Computed values

Within rev-vdW-DF2//r2SCAN+rVV10, the reaction Ru(tmm)(CO)3 → C7H5O3Ru* + H* (by C-H scission; Ru(tmm)(CO)3 = tricarbonyl(trimethylenemethane)ruthenium) at a full inhibitor layer of 1,3-dimethylimidazol-2-ylidene (bound by IMe → C5H7N2* + ½ H2; 3.8 per nm²), less one molecule per cell, on bare Ru(0001) (1.57 nm² cell) (remark: not checked against measurements; the top may be a constrained point on the way into the layer) is found to have a transition-state energy (relative to the separated reactants) of 0.09 eV and an activation barrier (from the adsorbed state) of 0.80 eV.
Within r2SCAN+rVV10, the reaction Mo(NtBu)2(NMe2)2 → Mo(NtBu)(NMe2)2* + NtBu* (Mo(NtBu)2(NMe2)2 = bis(tert-butylimido)bis(dimethylamido)molybdenum) at a full inhibitor layer of butanethiol (bound by BuSH → C4H9S* + ½ H2; 6.1 per nm²), less one molecule per cell, on bare W(110) slab (A = 1.48 nm² per cell) (remark: not checked against measurements; a surface atom is drawn up, over an unknown barrier; from a constrained structure, not a true saddle; its electronic state is in doubt; the reference layer relaxed to a lower form) is found to have a transition-state energy (relative to the separated reactants) of 6.85 eV, an activation barrier (from the adsorbed state) of 7.61 eV and a shift of the transition-state energy by the inhibitor (inhibited less uninhibited surface, each at its best site) of 12.02 eV.